Task: estimate the r2SCAN with a full core hole result for an O atom (neighbours Ga at 1.85 Å (which has 4 O), Ga at 1.89 Å (4 O), Zn at 1.91 Å (3 O)) in amorphous InGaZnO4 with a low mass density of 4.75 g cm⁻³ (quenched structure 2, no defects, broadening of 1 eV, energy axis shifted so the ZnO peak matches experiment) (remark: such values missed their lab check; a learned potential made the glass).
Answer: X-ray absorption onset E_onset at the O K edge (0.25 Mb criterion) 532.93 eV, center of gravity of the O K-edge absorption from 528 to 548 eV 538.39 eV, energy position of peak 1 of 2 in the O K-edge X-ray absorption near-edge structure 534.4 eV and O K-edge absorption peak energy (2nd of 2 peaks) 541.1 eV

Q: What does r2SCAN with a full core hole give for an O atom (neighbours Ga at 1.87 Å (which has 4 O), In at 2.13 Å (4 O), In at 2.16 Å (5 O); 2.76 Å from the defect) at an O vacancy (charge 0; the missing O was bonded to 1 In, 1 Ga and 2 Zn; nearest metals Ga at 1.7 Å, Zn at 1.9 Å, Zn at 2.0 Å, In at 2.9 Å and Ga at 3.2 Å) in amorphous In-Ga-Zn oxide (In:Ga:Zn = 4:2:3) (1 eV broadening, energy scale calibrated to ZnO's measured peak) (remark: such values missed their lab check; a learned potential made the glass)?
A: The X-ray absorption onset E_onset at the O K edge (0.25 Mb criterion) is 531.23 eV, the center of gravity of the O K-edge absorption from 528 to 548 eV is 538.55 eV, the energy position of peak 1 of 3 in the O K-edge X-ray absorption near-edge structure is 533.4 eV, the O K-edge absorption peak energy (2nd of 3 peaks) is 536.7 eV and the O K-edge XANES peak position (peak 3 of 3) is 539.3 eV.

Task: estimate the r2SCAN with a full core hole result for an O atom (neighbours Zn at 2.00 Å (which has 3 O), In at 2.09 Å (5 O), Zn at 2.17 Å (5 O), Zn at 2.19 Å (4 O); 2.9 Å from the defect) at an O vacancy (charge 0; the missing O was bonded to 2 In and 2 Zn; nearest metals In at 1.6 Å, Zn at 1.8 Å, Zn at 2.1 Å, In at 2.3 Å and Ga at 3.7 Å) in amorphous In-Ga-Zn oxide (In:Ga:Zn = 5:1:6) (1 eV broadening, energy scale calibrated to ZnO's measured peak) (remark: such values missed their lab check; a learned potential made the glass).
Answer: X-ray absorption onset E_onset at the O K edge (0.25 Mb criterion) 530.90 eV, center of gravity of the O K-edge absorption from 528 to 548 eV 538.25 eV, energy position of peak 1 of 5 in the O K-edge X-ray absorption near-edge structure 532.3 eV, O K-edge absorption peak energy (2nd of 5 peaks) 536.3 eV, O K-edge XANES peak position (peak 3 of 5) 539.0 eV and O K-edge NEXAFS peak position (4th of 5) 543.6 eV

Task: estimate the r2SCAN with a full core hole result for an O atom (neighbours Ga at 1.82 Å (which has 4 O), In at 2.03 Å (5 O), Zn at 2.16 Å (5 O)) in a-In–Ga–Zn–O with cation ratio In:Ga:Zn = 1:3:6 (quenched structure 1, no defects, broadening of 1 eV, energy axis shifted so the ZnO peak matches experiment) (remark: such values missed their lab check; a learned potential made the glass).
Answer: X-ray absorption onset E_onset at the O K edge (0.25 Mb criterion) 531.36 eV, center of gravity of the O K-edge absorption from 528 to 548 eV 538.46 eV, energy position of peak 1 of 3 in the O K-edge X-ray absorption near-edge structure 535.3 eV, O K-edge absorption peak energy (2nd of 3 peaks) 539.7 eV and O K-edge XANES peak position (peak 3 of 3) 546.4 eV

Q: What does r2SCAN with a full core hole give for an O atom (neighbours Zn at 1.98 Å (which has 4 O), Zn at 2.00 Å (4 O), Zn at 2.06 Å (4 O), In at 2.17 Å (5 O); 2.73 Å from the defect) at an O vacancy (charge 0; the missing O was bonded to 3 In; nearest metals In at 1.8 Å, In at 1.9 Å, In at 2.7 Å, Zn at 3.0 Å and Zn at 3.3 Å) in a-In-Zn-O (cation ratio In:Zn = 1:1) (broadened by 1 eV, energy scale aligned to the experimental peak of ZnO) (remark: such values missed their lab check; a learned potential made the glass)?
A: The X-ray absorption onset E_onset at the O K edge (0.25 Mb criterion) is 531.79 eV, the center of gravity of the O K-edge absorption from 528 to 548 eV is 538.53 eV, the energy position of peak 1 of 5 in the O K-edge X-ray absorption near-edge structure is 533.6 eV, the O K-edge absorption peak energy (2nd of 5 peaks) is 535.1 eV, the O K-edge XANES peak position (peak 3 of 5) is 538.7 eV and the O K-edge NEXAFS peak position (4th of 5) is 543.0 eV.

Task: estimate the r2SCAN with half a core hole result for an O atom (neighbours In at 2.12 Å (which has 6 O), Zn at 2.14 Å (5 O), In at 2.16 Å (5 O), Zn at 2.17 Å (5 O)) in amorphous In-Ga-Zn oxide (In:Ga:Zn = 1:1:2) (defect-free, quenched sample 2, 1 eV broadening, energy scale calibrated to ZnO's measured peak) (remark: such values missed their lab check; a learned potential made the glass).
Answer: X-ray absorption onset E_onset at the O K edge (0.25 Mb criterion) 531.10 eV, center of gravity of the O K-edge absorption from 528 to 548 eV 538.29 eV, energy position of peak 1 of 2 in the O K-edge X-ray absorption near-edge structure 538.6 eV and O K-edge absorption peak energy (2nd of 2 peaks) 545.0 eV